orthorhombic Mg2Pt4B (#65), -3% (001) biaxial strain; r²SCAN; density of states within about 0.2 eV of the Fermi energy 0.282 states/eV per atom; ΔE vs. the undeformed cell 33.86 meV atom⁻¹; mean in-plane stress (negative in compression) -12.88 GPa
C11b Cr2Al, [100] axis strained uniaxially by +1%; LDA; density of states within about 0.2 eV of the Fermi energy 0.874 states/eV per atom; average Fermi velocity 2.678 10⁵ m/s
tetragonal CaLaNi4Ge4 (#123); optB86b-vdW+SOC; density of states within about 0.2 eV of the Fermi energy 0.749 states/eV per atom
ZrVW (Imma); GGA-PBEsol; density of states within about 0.2 eV of the Fermi energy 1.162 states/eV per atom
rhombohedral ZrNb3Os (#160); WC; density of states within about 0.2 eV of the Fermi energy 0.891 states/eV per atom
tetragonal Fe4CoSn4 (#87); r²SCAN; density of states within about 0.2 eV of the Fermi energy 0.640 states/eV per atom; spin polarisation near the Fermi level -46.63 %; maximum site-projected spin moment 2.682 μ_B
cubic CePt4In (#216), -2% (001) biaxial strain; r²SCAN (remark: doubtful: the average over energy may be far from the value at the Fermi level itself, and can even change the other way); density of states within about 0.2 eV of the Fermi energy 0.734 states/eV per atom
tetragonal Y2Ni3ZnGe4 (#115), at a pressure of 16 GPa; LDA; density of states within about 0.2 eV of the Fermi energy 0.324 states/eV per atom
CrCu4Rh2Pd (P-4m2); r2SCAN-L; density of states within about 0.2 eV of the Fermi energy 0.710 states/eV per atom; spin polarisation near the Fermi level 34.69 %; maximum site-projected spin moment 2.320 μ_B
cubic LaNi4Ag (#216); GGA-PBEsol; density of states within about 0.2 eV of the Fermi energy 1.069 states/eV per atom; shear modulus (VRH average) 52.76 GPa; polycrystalline Young's modulus (Hill) 140.7 GPa; c11 199.2 GPa; c12 112.1 GPa; c44 59.96 GPa
tetragonal LaCoIn5 (#123); TM; density of states within about 0.2 eV of the Fermi energy 0.398 states/eV per atom
tetragonal dimolybdenum nitride (Mo2N) (#141), [110] axis strained uniaxially by +0.8%; LDA; density of states within about 0.2 eV of the Fermi energy 0.711 states/eV per atom
Cr3Co (Pm-3n); optB88-vdW; density of states within about 0.2 eV of the Fermi energy 1.379 states/eV per atom; spin polarisation near the Fermi level -13.48 %; maximum site-projected spin moment 0.678 μ_B
rhombohedral NiGaPb2O6 (#146); r²SCAN; density of states within about 0.2 eV of the Fermi energy 0.207 states/eV per atom; spin polarisation near the Fermi level 41.39 %; maximum site-projected spin moment 1.668 μ_B
ZrS (P4/nmm), -1.5% biaxial strain in the (110) plane; vdW-DF3-opt2; density of states within about 0.2 eV of the Fermi energy 0.656 states/eV per atom; average Fermi velocity 4.985 10⁵ m/s; ΔE vs. the undeformed cell 9.042 meV atom⁻¹; mean in-plane stress (negative in compression) -5.500 GPa
cubic MgIrRhAl (#216), +1% (001) biaxial strain; SOGGA; density of states within about 0.2 eV of the Fermi energy 0.270 states/eV per atom; average Fermi velocity 9.160 10⁵ m/s; ΔE vs. the undeformed cell 2.877 meV atom⁻¹; mean in-plane stress (negative in compression) 3.452 GPa